DFT results

## AlIn4BP4As2 (P1)
LDA results
remark: doubtful: it includes the strain energy of another functional's geometry
energy of mixing from In2BP2As and In2AlP2As in the Cm structure: 1.345 meV/atom